Simulation summary

DFT (r2SCAN) run on Cd4Ge2O7(O3) (space group Imm2, No. 44), (110) slab finished: surface energy = 0.85 J/m2
DFT (r2SCAN) run on Dy2ZrS5 (space group Pnma), (103) surface finished: surface energy = 0.72 J/m2